With r²SCAN with HSE06 band edges, we obtain for Mg incorporated on the Al sublattice in alpha-Al2O4Sr (under growth conditions most conducive to the defect, on the 2a site at (0.29, 0.66, 0.81)) a formation energy ΔEf with the Fermi level at the center of the bandgap of 0.89 eV.
With r²SCAN+rVV10 with HSE06 band edges, we obtain for a native Po interstitial in monoclinic BrGaPo [P2_1/c] (remark: further charges may be stable) a no-phonon line energy for electron trapping by the defect in charge state +2 of 1.31 eV, a lattice reorganization energy λ (e⁻ capture, initial q = +2) of 0.46 eV, an average phonon energy ⟨ħω⟩ for electron trapping at a defect of charge +2 of 10 meV, a Huang–Rhys factor (lower bound) for electron capture in the +2 charge state of 44.7, a classical barrier for nonradiative electron capture in the +2 charge state of 0.40 eV and a PL peak position for radiative electron capture by the +2 charge state of 0.85 eV.
Calculations on the (100) surface of orthorhombic Ba5F2N4Zr [Amm2] (half a layer of BaF2 termination above Ba2N, from the bulk band edges) with r²SCAN yield an electron affinity of 0.56 eV.
Calculations on B incorporated on the Al sublattice adjacent to Si incorporated on the Al sublattice in w-AlN with r²SCAN yield a minimum energy found with respect to the nearest pair for charge +1 and defect–defect distance 4.37 Å of 0.01 eV.
Calculations on Mg on In's site in InBr3 [R-3] (in the growth that favours it most) with r²SCAN+rVV10 with HSE06 band edges (remark: further charges may be stable) yield a formation energy ΔEf with the Fermi level at the center of the bandgap of 1.08 eV.
Calculations on the (10-1) surface of monoclinic CoO10P2Ti2 [P2_1/c] (O termination above O, O, half a layer of P, O, O and Ti) with r²SCAN+U yield a surface energy per unit area of 1.25 J/m².
With HSE, we obtain for an O-on-As antisite defect in hexagonal AsBBa3O3 [P6_3/mmc] a charge-state transition level (0/+1) referenced to the VBM of 1.32 eV, a charge-state transition level (0/+1) under the CBM of 0.98 eV, a charge-state transition level (-1/0) referenced to the VBM of 1.97 eV and a charge-state transition level (-1/0) under the CBM of 0.32 eV.
With r²SCAN+rVV10 with HSE06 band edges, we obtain for Al incorporated on the Te sublattice in rhombohedral Se2Te [R-3m] (defect formation energy minimized over growth conditions) (remark: further charges may be stable) a defect formation energy ΔHD,q (q = 0, EF = EV) of 0.39 eV and a defect formation energy ΔHD,q (q = -1, EF = EV) of 0.39 eV.